First-principles data

crystal; space group; case; functional; remark; result
ordered W₀.₅Mo₀.₅AsBr; No. 156; (0001)-plane biaxial strain: +2%; DFT-LDA; -; mean electron effective mass 0.45 electron masses
WC-type VC; -; -; HSE03; -; "density of states within about 0.2 eV of the Fermi level 0.216 states/eV per atom; spin polarisation near the Fermi level 17.67 %; largest spin moment on one atom 0.898 μB"
W₅Ti₂; No. 12; uniaxial strain ε = +1.6% along [010]; EAM (force field); -; volume 16 Å³ per atom
Hf4Nb4Mo; I4/mmm; -; MS-B86bl; -; calculated band gap 0.0 eV
FeIrCaP₂; No. 119; -; DFT-LDA; -; density of states within about 0.2 eV of the Fermi level 0.388 states/eV per atom
Al₄NiRh₂; No. 166; -; PET-OMat-S (machine-learned potential); -; volume 14 Å³ per atom
ZnLaMg₂As₃; No. 194; -; HSE; -; formation energy -1.0 eV per atom
TiBr2I2; Cmmm; +1.8% shear strain between [001] and [100]; vdW-DF2; doubtful: the gap is so narrow that the bands may be inverted; hole mass (harmonic mean over directions) 1.675 m_e